Calculated properties

bare β-Si3N4(10-10), surface N atom (bonded to 3 Si; 2.0 Å below the adsorbate-free surface's top heavy atom; N-Si 1.75 to 1.77 Å) beside intact adsorbed aniline, coverage 0.76 per nm² by HSE06 ΔSCF on r2SCAN+rVV10 geometries (remark: its lab check passed, but had no case like this; at best metastable, as a reacted form is lower; a bond of the surface opens) → core-level N 1s binding energy (from the vacuum level of the adsorbate-free surface, calibrated to one measured line) 403.42 eV, core-level N 1s binding-energy shift (relative to the substrate's own line) -0.16 eV
HfO2(-111) (monoclinic, hydroxylated, 2.3 terminal OH nm⁻² + 2.3 bridging OH nm⁻²), N atom (bonded to 2 C and Si) of intact adsorbed SiH2(NMe2)2, areal coverage of 0.76 per square nanometer by PBEsol ΔSCF on r2SCAN+rVV10 geometries (remark: its lab check passed, but had no case like this; a bond of the surface opens) → core-level N 1s binding energy (from the vacuum level of the adsorbate-free surface, calibrated to one measured line) 403.43 eV